As₂Ba₄BiSbZn₂ [Pm] / DFT-LDA (remark: doubtful: it includes the strain energy of another functional's geometry) / energy of mixing from Ba2ZnAsSb and Ba2ZnAsBi in the P21/m structure: 0.805 meV/atom